Simulation summary

According to HSEsol, La5Lu3Sb8 [R-3m] has a calculated band gap of 0.00 eV.